NbIr3 (space group P63/mmc), (0001) surface, 8.9 Å film / HSE06 / work function 5.48 eV
UReB₄ (space group Cmmm, orthorhombic), substitutional Nb on the U site, substitution level 1/4 / r2SCAN+SOC (remark: doubtful: it includes the strain energy of another functional's geometry) / substitution energy 1.76 eV
La₃Co₂Ge₄ (space group C2/m, monoclinic) / SevenNet-0 (machine-learned potential) / wavenumber of the lowest-lying optical phonon at the Brillouin zone centre (negative if imaginary) 48.31 1/cm
Mg2ZnCd3Se4Te2 (space group Cm) / r2SCAN / cell volume per atom 28.9 Å³/atom
Mo₂C (dimolybdenum carbide) (space group R3̄m, rhombohedral), (112̄0) slab, film thickness 7.4 Å / HSE06 / work function 4.00 eV; vs experimental value: Mo2C (phase not stated): work function 4.74 eV
K₂NH₅ (space group Cm, monoclinic) / PBEsol / Θ_D (elastic) 268.9 K
Fe₅Ni₆Ge(001) surface (space group Immm, orthorhombic), film thickness 15.7 Å / HSE06 / work function 4.43 eV
FeB-type zirconium monogermanide(110) surface, film thickness 6.8 Å / HISS+SOC / work function 3.63 eV